First-principles data

NaAlS<sub>2</sub> (space group I-4m2) | DFT-PBEsol | lowest optical phonon at the zone centre (negative if imaginary) 90.65 cm⁻¹ | mean electronic relative permittivity 4.620 | long-wavelength refractive index (mean over directions) 2.149 | birefringence (extraordinary less ordinary index) -0.075
L12 CoPt<sub>3</sub>, -3% biaxial strain in the (001) plane | MEAM (force field) | lowest optical phonon at the zone centre (negative if imaginary) 118.1 cm⁻¹
SC16 GaAs (space group Pa-3), +1% uniaxial strain along [001] | GFN1-xTB (tight binding) | lowest optical phonon at the zone centre (negative if imaginary) 52.05 cm⁻¹
NiCrF<sub>6</sub> (space group R-3) | DFT (r2SCAN) (remark: not the ground state) | lowest optical phonon at the zone centre (negative if imaginary) -115.5 cm⁻¹
hexagonal LiO (space group P6<sub>3</sub>/mmc), +2% biaxial strain in the (11-20) plane, other dimensions held | DFT (r2SCAN) | lowest optical phonon at the zone centre (negative if imaginary) 117.3 cm⁻¹ | mean electronic relative permittivity 2.842 | long-wavelength refractive index (mean over directions) 1.686
W3Rh (space group Fm-3m) | hybrid DFT (HSE06) | lowest optical phonon at the zone centre (negative if imaginary) -119.1 cm⁻¹
V<sub>2</sub>S (space group P4/nmm) | rVV10 | lowest optical phonon at the zone centre (negative if imaginary) 74.51 cm⁻¹
Cd<sub>3</sub>ZnTe<sub>3</sub>S (space group Pmm2), +1% uniaxial strain along [001] | PET-OMat-S (machine-learned potential) | lowest optical phonon at the zone centre (negative if imaginary) 31.03 cm⁻¹
Al<sub>2</sub>NP (space group P-4m2) | r²SCAN+D3(BJ) | lowest optical phonon at the zone centre (negative if imaginary) 124.0 cm⁻¹ | mean electronic relative permittivity 6.622 | long-wavelength refractive index (mean over directions) 2.573 | birefringence (extraordinary less ordinary index) 0.089
Pt<sub>2</sub>Rh<sub>3</sub>Al<sub>5</sub> (space group P4/mmm) | DFT-PBEsol | lowest optical phonon at the zone centre (negative if imaginary) 59.78 cm⁻¹
HgZn<sub>2</sub>Te<sub>3</sub> (space group C2) | Stillinger-Weber (force field) (remark: doubtful) | lowest optical phonon at the zone centre (negative if imaginary) 37.45 cm⁻¹
Mg<sub>2</sub>Cd<sub>5</sub>STe<sub>6</sub> (space group R3m), +1.2% biaxial strain in the (0001) plane | DFT (r2SCAN) | lowest optical phonon at the zone centre (negative if imaginary) 17.67 cm⁻¹
GeF4 (space group I-43m), at 6 GPa | PBEsol+D3(BJ) | lowest optical phonon at the zone centre (negative if imaginary) 138.4 cm⁻¹
fluorite-type PtAl<sub>2</sub>, +3.38% shear strain between [001] and [110] | PET-MAD-S 1.6 (machine-learned potential) | lowest optical phonon at the zone centre (negative if imaginary) 227.3 cm⁻¹
Cs<sub>3</sub>AgMoWO<sub>8</sub> (space group P3m1), on the lattice of Cs3NaMoWO8 | hybrid DFT (HSE06) | lowest optical phonon at the zone centre (negative if imaginary) 29.87 cm⁻¹
ZrNiCuIn (space group F-43m) | PET-OMat-S (machine-learned potential) | lowest optical phonon at the zone centre (negative if imaginary) 121.3 cm⁻¹
Li<sub>3</sub>NbO<sub>4</sub> (space group Imm2) | DFT (r2SCAN) | lowest optical phonon at the zone centre (negative if imaginary) -43.67 cm⁻¹
ScAu<sub>4</sub>Al (space group F-43m) | WC | lowest optical phonon at the zone centre (negative if imaginary) -74.07 cm⁻¹
TiV2MoO6 (space group R3), +2.4% biaxial strain in the (11-20) plane | PET-OMat-S (machine-learned potential) | lowest optical phonon at the zone centre (negative if imaginary) 181.5 cm⁻¹
Na₂MgSiTe₄ (space group I4̄, No. 82) | DFT-PBEsol | lowest optical phonon at the zone centre (negative if imaginary) 29.08 cm⁻¹ | mean electronic relative permittivity 6.156 | long-wavelength refractive index (mean over directions) 2.481
Ba<sub>2</sub>ZrPbO<sub>6</sub> (space group Fm-3m), -1% uniaxial strain along [111] | DFT (r2SCAN) | lowest optical phonon at the zone centre (negative if imaginary) -83.73 cm⁻¹ | mean electronic relative permittivity 4.720 | long-wavelength refractive index (mean over directions) 2.172 | birefringence (extraordinary less ordinary index) -0.009
Ni2AuIn (space group P4/mmm) | WC | lowest optical phonon at the zone centre (negative if imaginary) 97.82 cm⁻¹
Cd<sub>2</sub>Zn<sub>3</sub>S<sub>2</sub>Se<sub>3</sub> (space group R3m) | PET-OMat-S (machine-learned potential) | lowest optical phonon at the zone centre (negative if imaginary) 30.63 cm⁻¹
SrSn<sub>2</sub>Se<sub>3</sub> (space group P-3m1) | PET-OMAD-S (machine-learned potential) | lowest optical phonon at the zone centre (negative if imaginary) 42.99 cm⁻¹ | mean lattice thermal conductivity at 300 K 1.272 W/(m K) | lattice thermal conductivity across the c axis at 300 K 1.285 W/(m K) | lattice thermal conductivity along the c axis at 300 K 1.246 W/(m K) | mean lattice thermal conductivity at 300 K with a single isotope of each element 1.277 W/(m K)